Crystal  Symmetry  System  Method  Remark  Result
MgZn5S4Te2  R3  -  r2SCAN  -  median of the energy distribution of optical transitions 6.013 eV
Ca2O6TiZr  P4/mmm, No. 123  -  PBEsol  -  median of the energy distribution of optical transitions 6.408 eV
AlKO8Se2  P-3m1, No. 164  external pressure of 8 GPa  PBEsol  -  median of the energy distribution of optical transitions 10.25 eV
Al2As5In3  R3m, No. 160  -  PBEsol  -  median of the energy distribution of optical transitions 3.616 eV
chalcostibite CuS2Sb  Pnma, No. 62  -  r2SCAN+D3(BJ)  -  median of the energy distribution of optical transitions 3.344 eV
AlAsGaSb  Pmm2, No. 25  -  HSE06+BSE  -  median of the energy distribution of optical transitions 3.726 eV
2H-Te2W  -  external pressure of 4 GPa  rev-vdW-DF2  -  median of the energy distribution of optical transitions 3.269 eV
AgF3Li2  P-3m1, No. 164  -  EV93  -  median of the energy distribution of optical transitions 9.910 eV
HInO3Se  P-1, No. 2  -  HSE06+BSE  -  median of the energy distribution of optical transitions 6.913 eV
TiSHI  R3m  -  HSE06+BSE  -  median of the energy distribution of optical transitions 3.776 eV
LiNbO3-type GeO3Zn  R3c, No. 161  -  PBEsol  -  median of the energy distribution of optical transitions 8.947 eV
AgBa2F2LiTe2  P-4m2, No. 115  -  mBEEF  -  median of the energy distribution of optical transitions 5.358 eV
B4N5Sc  Imm2, No. 44  -  mTASK  -  median of the energy distribution of optical transitions 9.935 eV
GaN3SiZn  Cc, No. 9  -  SCAN+rVV10  -  median of the energy distribution of optical transitions 8.925 eV
BrHgI  Cmc2_1, No. 36  -  SG4  -  median of the energy distribution of optical transitions 5.335 eV
GeH4  I-43m  -  r2SCAN+D3(BJ)  -  median of the energy distribution of optical transitions 8.544 eV
Pb2MgMoO6  C2/m  -  PBEsol  doubtful  median of the energy distribution of optical transitions 4.744 eV; harmonic mean of the directional hole effective masses 0.645 mₑ
BiCa2O9ScSn2  Cmmm, No. 65  -  PBEsol  -  median of the energy distribution of optical transitions 6.103 eV
LaO12Sc2Y5  P1, No. 1  -  PBEsol  -  median of the energy distribution of optical transitions 8.424 eV
Y2S3  Fddd  -  PBEsol  -  median of the energy distribution of optical transitions 5.399 eV
CsMgZn3As3  Pmm2  on the lattice of CsCdZn3As3  r2SCAN  -  median of the energy distribution of optical transitions 3.932 eV
BaF6Si  R-3, No. 148  -  PBEsol  doubtful: two programs disagree under PBEsol  median of the energy distribution of optical transitions 16.89 eV
Ga2GeO5  Cmcm, No. 63  -  PBEsol  -  median of the energy distribution of optical transitions 9.582 eV
Mg2ZrTiO6  R3  +3% biaxial strain in the (11-20) plane  PBEsol  -  median of the energy distribution of optical transitions 6.889 eV; strain-induced change in total energy 16.02 meV atom⁻¹; average in-plane stress (tensile positive) 7.835 GPa
GeO14Sc4Si3  R-3m, No. 166  -  r2SCAN  -  median of the energy distribution of optical transitions 9.464 eV
CuAlSnSe4  Imma  -  r2SCAN  -  median of the energy distribution of optical transitions 4.156 eV
Kr  P6_3/mmc, No. 194  -  G0W0+BSE  -  median of the energy distribution of optical transitions 13.50 eV
chalcopyrite CdGeP2  -  +0.8% biaxial strain parallel to (110)  PBEsol  -  median of the energy distribution of optical transitions 3.438 eV; strain-induced change in total energy 1.179 meV atom⁻¹; average in-plane stress (tensile positive) 1.133 GPa
NO2SrTa  Pmc2_1, No. 26  +2% [010] uniaxial strain, lateral dimensions fixed  PBEsol  -  median of the energy distribution of optical transitions 5.566 eV; strain-induced change in total energy 4.385 meV atom⁻¹; axial stress under uniaxial loading (tensile positive) 5.478 GPa
Ba2BiO6Sb  R-3, No. 148  +1% biaxial strain parallel to (0001)  PBEsol  -  median of the energy distribution of optical transitions 6.553 eV; strain-induced change in total energy 1.935 meV atom⁻¹; average in-plane stress (tensile positive) 2.184 GPa
O2Y  C2/m, No. 12  -  PBEsol  -  median of the energy distribution of optical transitions 9.146 eV
As4Co3IrTi4  P-43m, No. 215  -  mBJ  -  median of the energy distribution of optical transitions 3.239 eV